DFT results

With TPSSh, we obtain for rhombohedral HfZr3S8 (R-3m) (remark: doubtful: it includes the strain energy of another functional's geometry) an energy of mixing from HfS2 and ZrS2 in the R-3m structure of 0.566 meV/atom.
Calculations on monoclinic HfZrS4 (P2/m) with DFT-LDA (remark: doubtful: it includes the strain energy of another functional's geometry) yield an energy of mixing from HfS2 and ZrS2 in the R-3m structure of 0.831 meV/atom.